First-principles data

Formula	Case	Theory	Remark	Root-mean-square radius of the extra electron's orbital in the relaxed anion [Å]
gaseous AlMe2(hmds)	name: (bis(trimethylsilyl)amido)dimethylaluminium	ωB97M-V//ωB97X-D3(BJ)	the ion is at best metastable	2.4